First-principles data

At the transition-state theory on rev-vdW-DF2//r²SCAN+rVV10 level, the etch step (*Ge)Si(OH)3 + HF(g) + H2O(g) → *GeH + H2O(g) + SiF(OH)3(g) (HF breaking the last Si-Ge back bond, with H2O as the proton's relay) on H-covered Ge(111) with one adatom bound to each topmost Ge (A_cell = 1.25 nm²) (remark: r2SCAN+rVV10 missed its lab check on barriers) shows a log10(k/s⁻¹) for barrier crossing from the adsorbed state at 25 °C of -6.1, a log10(k/s⁻¹) for barrier crossing from the adsorbed state at 250 °C of 1.1 and a log10(k/s⁻¹) for barrier crossing from the adsorbed state at 600 °C of 4.9.